{"formula": "Sc5CoGa4", "sg": "P4/mmm", "case": "(110) surface, 4.5 Å film", "xc": "HSE06 hybrid DFT", "remark": "doubtful: it includes the strain energy of another functional's geometry", "surface energy [J/m^2]": 1.40}
{"formula": "Ga3PdIr2", "sg": "P4/mmm", "case": "(110) surface plane, d_slab = 4.1 Å", "xc": "r2SCAN+D3(BJ)+SOC", "surface energy [J/m^2]": 2.00}
{"formula": "AlLaSi2", "sg": "P-3m1", "case": "(11-20) surface plane, d_slab = 6.2 Å", "xc": "r2SCAN+SOC", "remark": "doubtful: it includes the strain energy of another functional's geometry", "surface energy [J/m^2]": 0.96}
{"formula": "CmCl3", "sg": "P63/m", "case": "(10-10) surface plane, d_slab = 6.4 Å", "xc": "r2SCAN meta-GGA", "surface energy [J/m^2]": 0.15}
{"formula": "Ti3Se", "sg": "Cmcm", "case": "(010) surface plane, d_slab = 14.1 Å", "xc": "r2SCAN+D3(BJ)-ATM", "surface energy [J/m^2]": 2.40}
{"formula": "ScSmSi", "sg": "I4/mmm", "case": "(001) surface plane, d_slab = 7.8 Å", "xc": "HSE06 hybrid DFT", "remark": "doubtful: it includes the strain energy of another functional's geometry", "surface energy [J/m^2]": 0.35}
{"formula": "Ba2TaO4", "sg": "I4/mmm", "case": "(001) surface, 6.6 Å film", "xc": "SevenNet-0 (machine-learned potential)", "surface energy [J/m^2]": 0.13}
{"formula": "CoLaSi3", "sg": "I4mm", "case": "(100) surface plane, d_slab = 6.2 Å", "xc": "WC", "remark": "doubtful: it includes the strain energy of another functional's geometry", "surface energy [J/m^2]": 1.49}
{"formula": "potassium monophosphide (KP)", "sg": "P212121", "case": "(100) surface plane, d_slab = 6.0 Å", "xc": "PET-OMAD-S (machine-learned potential)", "surface energy [J/m^2]": 0.37}
{"formula": "LaBa8", "sg": "I4/mmm", "case": "(100) surface plane, d_slab = 6.3 Å", "xc": "MACE-MPA-0 (machine-learned potential)", "surface energy [J/m^2]": 0.32}
{"formula": "Sn2BaGe2", "sg": "I4/mmm", "case": "(100) surface plane, d_slab = 7.4 Å", "xc": "PET-OMat-S (machine-learned potential)", "surface energy [J/m^2]": 0.31}
{"formula": "Sn4AgCo2", "sg": "R-3m", "case": "(10-11) surface plane, d_slab = 7.1 Å", "xc": "HISS", "remark": "doubtful: it includes the strain energy of another functional's geometry", "surface energy [J/m^2]": 1.04}